| Formula | Case | Functional | Remark | Result |
|---|---|---|---|---|
| Ge at the Σ17(410)[001] STGB in fcc Cu | one segregated atom for every 0.79 nm² of boundary | RPBE | only its sign in r2SCAN was checked against measurements | Rice-Wang ΔW_sep per solute, most favorable free-surface site on either side of the fracture (< 0 embrittling) -0.44 eV |
| hydrogen segregated at the Cu(111)∥Mo(110) coincidence interface | 1 solute per 1.11 nm², 10:8 surface unit cell match, twist angle 5.3°, Mo strain 0.3% and -1.7% | DFT (PBEsol) | the same calculation in r2SCAN missed its lab check; an idealized interface, with no sites tried inside the Mo; the conductor would break within itself first | Δ(2γ_int) per solute atom in the Rice-Wang model, solute on the Cu fracture surface (negative = embrittling) -0.28 eV |
| interfacial Ru replacing Ni in the CSL-matched interface of bcc Ta(110) with NiAl(110) | 1 solute per 0.70 nm², 2:3 surface unit cell match, twist angle 0°, Ta strain 0.1% and 0.1% | DFT (PBEsol) | the same calculation in r2SCAN missed its lab check; an idealized interface, with no sites tried inside the Ta; the conductor would break within itself first | Δ(2γ_int) per solute atom in the Rice-Wang model, solute on the Ta fracture surface (negative = embrittling) 1.35 eV |
| germanium at the Σ5 (001) twist grain boundary in face-centered cubic iridium | one segregated atom for every 0.74 nm² of boundary | DFT (PBEsol) | only its sign in r2SCAN was checked against measurements | Rice-Wang ΔW_sep per solute, most favorable free-surface site on either side of the fracture (< 0 embrittling) -1.81 eV |
| Mn substituting for Al at the coincidence interface of RuAl(110) with N-terminated TiN(111) | one solute atom per 1.64 nm², matched at 13:21 surface cells, rotated by 11.3°, TiN strained by 1.7% and -1.2% | r2SCAN meta-GGA | this method missed its lab check; an idealized interface, with no sites tried inside the TiN; the host has moments that may be an artifact | solute-induced change in the work of separation per solute atom in the Rice-Wang model, solute on the RuAl side after fracture (negative = embrittling) 0.09 eV; change in interfacial work of separation ΔW_sep per area, solute on the RuAl side after fracture 0.01 J m-2 |
| Cr at the Mo(110)/TaN(0001) coincidence interface with Ta-terminated WC-type TaN | 1 solute per 1.05 nm², 15:14 surface unit cell match, twist angle 0.4°, TaN strain 1.4% and -0.7% | DFT (PBEsol) | the same calculation in r2SCAN missed its lab check; an idealized interface, with no sites tried inside the TaN | Δ(2γ_int) per solute atom in the Rice-Wang model, solute on the Mo fracture surface (negative = embrittling) 0.17 eV |
| Ge at the Mo(110)/β-Si3N4(0001) coincidence interface | 1 solute per 1.05 nm², 15:2 surface unit cell match, twist angle 19.5°, Si3N4 strain 3.6% and 1.5% | RPBE | the same calculation in r2SCAN missed its lab check; an idealized interface, with no sites tried inside the Si3N4; the fracture surfaces are metastable; the parted face has a broken bond, near which the guest sits; includes a transfer of charge that parted faces wouldn't have | solute-induced change in the work of separation per solute atom in the Rice-Wang model, solute on the Si3N4 side after fracture (negative = embrittling) -0.49 eV |
| chlorine at the Σ17 (530)[001] symmetric tilt boundary of bcc W | one segregated atom for every 0.88 nm² of boundary | RPBE | only its sign in r2SCAN was checked against measurements | Rice-Wang ΔW_sep per solute, most favorable free-surface site on either side of the fracture (< 0 embrittling) -5.03 eV |
| magnesium atom replacing aluminum at the Σ3 [1-10](111) symmetric tilt grain boundary in IrAl of CsCl type | one segregated atom for every 0.62 nm² of boundary | RPBE | not checked against measurements; the fracture surfaces are metastable | Rice-Wang ΔW_sep per solute, most favorable free-surface site on either side of the fracture (< 0 embrittling) 0.18 eV |
| Hf at the Rh(111)/TiN(111) coincidence interface with Ti-terminated TiN | 1 solute per 1.00 nm², 16:13 surface unit cell match, twist angle 13.9°, TiN strain -0.4% and -0.4% | RPBE | the same calculation in r2SCAN missed its lab check; an idealized interface, with no sites tried inside the TiN; the conductor would break within itself first | solute-induced change in the work of separation per solute atom in the Rice-Wang model, solute on the TiN side after fracture (negative = embrittling) 3.58 eV |
| Ag at the Mo(110)/α-quartz SiO2(0001) coincidence interface with O-terminated SiO2 | 1 solute per 1.19 nm², 17:6 surface unit cell match, twist angle 4.7°, SiO2 strain -0.9% and -4.3% | DFT (PBEsol) | the same calculation in r2SCAN missed its lab check; an idealized interface, with no sites tried inside the SiO2; the partner has distorted; the conductor would break within itself first; the fracture surfaces are metastable; the bare oxygen-rich face may have a lower form | Δ(2γ_int) per solute atom in the Rice-Wang model, solute on the Mo fracture surface (negative = embrittling) -1.40 eV |
| interfacial P at coincident Mo(110)/w-AlN(000-1) (N-terminated) | 1 solute per 0.84 nm², 6:5 surface unit cell match, twist angle 19.5°, AlN strain 1.4% and -0.6% | DFT (PBEsol) | the same calculation in r2SCAN missed its lab check; an idealized interface, with no sites tried inside the AlN; includes a transfer of charge that parted faces wouldn't have | solute-induced change in the work of separation per solute atom in the Rice-Wang model, solute on the AlN side after fracture (negative = embrittling) -2.46 eV |
| Sb on the Si sublattice at the coincidence interface of Si-terminated CoSi2(111) against a graphene bilayer | 1 solute per 1.10 nm², 3:7 surface-cell coincidence, twist 10.9°, graphene strain 0.1% and 0.1% | RPBE+D4 | the same calculation in r2SCAN missed its lab check; an idealized interface, with no sites tried inside the graphene | solute-induced change in the work of separation per solute atom in the Rice-Wang model, solute on the CoSi2 side after fracture (negative = embrittling) -0.01 eV |
| tantalum at the coincidence interface joining Mo(110) to a graphene bilayer | 1 solute per 1.12 nm², 16:22 surface-cell coincidence, twist 6.2°, graphene strain -0.1% and -2.6% | RPBE+D4 | the same calculation in r2SCAN missed its lab check; an idealized interface, with no sites tried inside the graphene; its dispersion energy is unsure; its electronic state is unsure | Δ(2γ_int) per solute atom in the Rice-Wang model, solute on the Mo fracture surface (negative = embrittling) -0.25 eV |
| Mn at the Ir(111)/TaN(0001) coincidence interface with Ta-terminated WC-type TaN | 1 solute per 1.02 nm², 16:13 surface unit cell match, twist angle 13.9°, TaN strain 2.7% and 2.7% | DFT (PBEsol) | the same calculation in r2SCAN missed its lab check; an idealized interface, with no sites tried inside the TaN; the conductor would break within itself first | Δ(2γ_int) per solute atom in the Rice-Wang model, solute on the Ir fracture surface (negative = embrittling) 0.11 eV |
| interfacial F in the Cu(111)/Al2O3(0001) coincidence interface (alpha polymorph of Al2O3, Al-terminated) | 1 solute per 0.72 nm², 13:4 surface unit cell match, twist angle 13.9°, Al2O3 strain -4.2% and -4.2% | DFT (PBEsol) | the same calculation in r2SCAN missed its lab check; an idealized interface, with no sites tried inside the Al2O3; the cell's two interfaces act on each other across the thin layer; the fracture surfaces are metastable | Δ(2γ_int) per solute atom in the Rice-Wang model, solute on the Cu fracture surface (negative = embrittling) -1.04 eV |